Computed values

Calculations on Sn3SSeTe (Cm, no. 8) with PBEsol yield a mean atomic volume of 26.9 Å³ per atom. With HISS, we obtain for hexagonal Nb$_2$Mn$_3$Pt (P6$_3$/mmc, hexagonal) (remark: doubtful: it relaxed to a cell whose proportions differ from the given one's by over 8%) a mean atomic volume of 13.7 Å³ per atom. Calculations on Zn6SSe2Te3 (Aem2) with r²SCAN yield a mean atomic volume of 25.0 Å³ per atom. Calculations on orthorhombic SrCu$_2$O$_3$ (Pmmn, orthorhombic) (+1.6% biaxial strain in the (010) plane) with LDA yield a mean atomic volume of 12.9 Å³ per atom. Calculations on trigonal Pd$_3$TeS$_3$Se$_2$ (P3m1, trigonal) with rev-vdW-DF2 yield a mean atomic volume of 19.1 Å³ per atom. Calculations on cubic Al$_3$GeN (Pm$\bar{3}$m, cubic) (at 12 GPa) with HSE06 yield a mean atomic volume of 12.7 Å³ per atom. With PET-OMat-S (machine-learned potential), we obtain for hexagonal Zr$_5$Tl (P$\bar{6}$2m, hexagonal) a mean atomic volume of 23.1 Å³ per atom. With r²SCAN, we obtain for TaIrGe (P-43m) a mean atomic volume of 18.7 Å³ per atom.